Q: What does LDA on r2SCAN+rVV10 geometries give for a vacuum-separated HfO2 (110) slab containing 8 cation layers and constructed from the monoclinic structure (space group P21/c) (F substituted for O at 2 F per O, 2 O replaced per 38 Å² on each face) (remark: not checked against measurements)?
A: The surface energy (mean of both faces, relative to the crystal and free HF and H2O at 0 K) is -0.25 J m⁻², the formation energy relative to bulk monoclinic P21/c and gas-phase HF and H2O at 0 K is -73.3 meV per cation, the surface reaction energy for HF on the bare film, per O swapped for 2 F with H2O eliminated (negative if downhill) is -2.325 eV and the unsigned vacuum potential jump ΔV_vac between opposite faces is 0.00 eV.

Q: What does r2SCAN+rVV10 give for a 5-atom Rh cluster on TiN(111), with a full layer of O in the places of the next N, and H on one O in three (most stable isomer lying flat on the surface) (remark: its magnetic state differs between methods; an idealized termination; the flat form isn't level)?
A: The shortest intracluster Rh–Rh distance is 2.44 Å, the shortest bond length to surface O is 2.02 Å, the cluster net charge from Bader analysis is 0.49 e, the total Hirshfeld spin moment of the cluster is 7.2 Bohr magnetons and the cluster/support interaction energy with the isolated cluster kept at its adsorbed geometry (positive for attraction) is 3.27 eV.